Simulation summary

## SiCl₄ on bare La₂O₃(0001) in its hexagonal polymorph, coverage 0.83 per nm², reacted: split into SiCl3 (on La and O) and Cl (on La), 1 Si-Cl bond opened
r2SCAN+rVV10 results
remark: not checked against measurements; other products may be lower
adsorption energy of the reacted state relative to the gas-phase molecule (negative if exothermic): -2.82 eV

## acetic acid adsorbed on Si(100)-(2×1), with one OH and one H on each dimer, and every OH on the same side of the row, coverage 0.85 per nm², reacted: 1 of its O on 1 Si, 1 of its C on 1 Si, inserted into a surface bond, and in the surface 1 Si-Si bond opened
rev-vdW-DF2//r2SCAN+rVV10 results
remark: not checked against measurements; other products may be lower
adsorption energy of the reacted state relative to the gas-phase molecule (negative if exothermic): -0.85 eV

## O₂(ads) on clean W(110), coverage 0.88 per nm², reacted: split into 2 × O (on W), 1 O-O bond opened
vdW-DF2 results
remark: the same calculation in r2SCAN+rVV10 missed its lab check; other products may be lower
adsorption energy of the reacted state relative to the gas-phase molecule (negative if exothermic): -8.32 eV

## SF₄ on fluorinated monoclinic HfO₂(1̄11) with 18.3 F/nm², coverage 0.76 per nm², reacted: split into SF3 (unbound) and F (on Hf), 1 S-F bond opened
r2SCAN+rVV10 results
remark: not checked against measurements; the surface is metastable, as it has a lower form; other products may be lower
adsorption energy of the reacted state relative to the gas-phase molecule (negative if exothermic): -1.06 eV